Calculations on TiNb₅Fe₄Pd₂ (#139) with GAM (remark: doubtful: the cells may be in different spin or electronic states, so their differences needn't come from the stated change) yield an alloy formation enthalpy from the P4/mmm parent compounds Ti₃Fe₂Pd and Nb₃Fe₂Pd of 39.73 meV per atom.

Calculations on TiNb₂Fe₂Pd (#107) with DFT-LDA (remark: doubtful: it includes the strain energy of another functional's geometry) yield an alloy formation enthalpy from the P4/mmm parent compounds Ti₃Fe₂Pd and Nb₃Fe₂Pd of -40.80 meV per atom.